Simulation summary

F-terminated Si(100)-(2×1) (one F per dimer atom), etch step (*Si)2(*SiF)Si• + CH3Cl(g) → (*Si)2(*SiF)SiCl + CH3(g) (the dangling bond taking Cl from CH3Cl), in-plane cell area of 1.18 nm²
functional: HSE06-D3(BJ)//r2SCAN+rVV10
remark: not checked against measurements
ΔE_ads prior to reaction (< 0 when bound): -0.37 eV
net energy change from isolated reactants to isolated products: -0.37 eV
energy of the adsorbed products relative to the separated reactants: -0.50 eV
desorption energy of the gas-phase product: 0.12 eV